Calculations on ScAlO3 (scandium aluminate) [No. 26] (in the YAlO3 lattice) with HISS+SOC yield a calculated minimum vertical band gap of 6.102 eV.

Calculations on BiSeCl (bismuth selenochloride) [No. 156] with r²SCAN+D4 yield a calculated minimum vertical band gap of 1.656 eV.

With HSE06, we obtain for HfZrO4 [Pc] (-0.5% biaxial strain in the (001) plane) a calculated minimum vertical band gap of 5.879 eV.

Calculations on ordered Sn0.25Si0.75O2 [No. 81] with r2SCAN yield a calculated minimum vertical band gap of 4.660 eV.

Calculations on InBNP [No. 160] (pressure: 15 GPa) with SCAN+rVV10 yield a calculated minimum vertical band gap of 0.484 eV.

Calculations on Sr3Sc2O6 [I4/mmm] (on the lattice of Sr3Al2O6) with HSE06 yield a calculated minimum vertical band gap of 4.031 eV.

With DD-r²SCANH, we obtain for BaTe (barium telluride) [No. 194] a calculated minimum vertical band gap of 2.777 eV.

Calculations on LiInSeS [No. 24] with HSE06 yield a calculated minimum vertical band gap of 2.927 eV and a directional harmonic mean hole mass ⟨1/mh*⟩⁻¹ of 0.526 m0.

Calculations on SrCa2S3 [P-3m1] (on the lattice of SrCa2Se3) with r²SCAN+D3(BJ) yield a calculated minimum vertical band gap of 3.686 eV.

Calculations on ordered Cd0.75Zn0.25S0.125Se0.875 [No. 156] (+1.5% (0001) biaxial strain) with HSE06 yield a calculated minimum vertical band gap of 1.625 eV, a strain energy per atom of 3.389 meV atom⁻¹ and a mean biaxial stress (tension positive) of 1.317 GPa.

Calculations on Cs2MgPbS4 (cesium magnesium lead sulfide) [No. 121] with r2SCAN yield a calculated minimum vertical band gap of 1.829 eV.

Calculations on RbScSnBr6 (rubidium scandium tin bromide) [No. 149] with HSE03 yield a calculated minimum vertical band gap of 3.505 eV.

Calculations on Zn6TiO8 (zinc titanium oxide) [No. 225] (uniaxial ε_[111] = +1.5%, ε⊥ = 0) with LDA yield a calculated minimum vertical band gap of 1.366 eV.

Calculations on InGa5Sb6 (indium gallium antimonide) [No. 156] with r²SCAN+D4 (remark: doubtful: the gap is so narrow that the bands may be crossed or inverted) yield a calculated minimum vertical band gap of 0.117 eV.

Experiment gives unstrained WO3 (P21/c) a smallest direct gap of 3.5 eV (direct optical gap, photoelectrochemical). Calculations on monoclinic tungsten trioxide [No. 14] (+3% axial strain in the [010] direction) with HLE17 (remark: doubtful: the cells may differ in a second way, such as a distortion that only some of them made, so their differences needn't come from the stated change) yield a calculated minimum vertical band gap of 1.440 eV.

Calculations on CsNa2SbO4 [No. 121] with RS-DDH yield a calculated minimum vertical band gap of 5.850 eV.